DFT results

HSE06 gives an O atom (bonded to 2 Si at 1.63 to 1.64 Å with an angle of 129°; 6.0 Å into the amorphous SiO2 from the interface) in a stack of a-Hf0.5Zr0.5O2/a-SiO2 stack (remark: one small model of the interface) an IAO-derived net atomic charge q(O) in the ground state of -0.93 e.
HSE06 gives an O atom (bonded to 2 Si at 1.62 Å with an angle of 158°; 5.6 Å into the amorphous SiO2 from the interface) in a stack of SiO2/Si(001) under 1.5% biaxial compressive strain (remark: one small model of the interface) an IAO-derived net atomic charge q(O) in the ground state of -0.92 e.
HSE06 predicts that an O atom (bonded to 2 Si at 1.63 to 1.67 Å with an angle of 135°; 3.5 Å from the defect's centre; 0.9 Å into the amorphous SiO2 from the Si/SiO2 interface at the channel's lower face) at a Si dangling bond (backed by three Si) (charge 0; spin moment 1 μB; 0.7 Å into the Si from the Si/SiO2 interface at the channel's lower face) in a stack of La-doped HfO2/SiO2/Si(001) (remark: one small model of the interface) has an IAO-derived net atomic charge q(O) in the ground state of -0.90 e.
HSE06 predicts that an O atom (bonded to 3 Al at 1.80 to 1.86 Å; 4.1 Å from the defect's centre; 2.8 Å into the amorphous Al2O3 from the interface) at interstitial H (charge -1; 0.1 Å into the amorphous HfO2 from the interface) in a stack of a-HfO2/a-Al2O3 stack (remark: one small model of the interface; includes a wider rearrangement of the stack) has an IAO-derived net atomic charge q(O) in the ground state of -0.89 e.
HSE06 gives an O atom (bonded to 2 Si at 1.59 to 1.60 Å with an angle of 162°; 3.4 Å from the defect's centre; 1.9 Å into the amorphous SiO2 from the interface at the C face (000-1) of 4H-SiC) at a C dangling bond (backed by three Si) with added F (charge 0; at the interface at the C face (000-1) of 4H-SiC) in a stack of model 3 of SiO2 on polar 4H-SiC surfaces (remark: one small model of the interface) an IAO-derived net atomic charge q(O) in the ground state of -0.92 e.
HSE06 gives an O atom (bonded to 1 Si at 1.64 Å and 2 Al at 1.75 to 1.94 Å; 1.3 Å into the amorphous Al2SiO5 from the interface at the N face (000-1) of GaN) in a stack of (0001) GaN capped with Al2SiO5 (remark: one small model of the interface) an IAO-derived net atomic charge q(O) in the ground state of -0.90 e.
HSE06 gives an O atom (bonded to 1 Ga at 1.83 Å and 3 Zn at 2.02 to 2.27 Å; 6.9 Å into the amorphous InGaZnO4 from the interface) in a stack of amorphous SiO2 on amorphous InGaZnO4 (remark: one small model of the interface) an IAO-derived net atomic charge q(O) in the ground state of -1.12 e.
HSE06 gives an O atom (bonded to 2 Si at 1.64 Å with an angle of 164°; 2.4 Å into the amorphous SiO2 from the Si/SiO2 interface at the channel's upper face) in a stack of ZrO2/SiO2 on a (001)-oriented silicon substrate (remark: one small model of the interface) an IAO-derived net atomic charge q(O) in the ground state of -0.91 e.